{"compound": "alpha-Al2O3", "space_group": "R-3c", "system": "Hg on Al's site, charge +2, spin 1/2, about C1 symmetry, nucleus: Hg with 6 O at 2.00 to 2.18 Å, part of the defect, 2.18 Å from the atom with the most spin", "method": "DD-PBE0 on HSE06 geometries", "remark": "the isotropic part lacks core polarization", "isotropic ¹⁹⁹Hg hyperfine coupling a [MHz]": -1433, "axial ¹⁹⁹Hg hyperfine coupling b (A∥ = a + 2b) [MHz]": 97.0}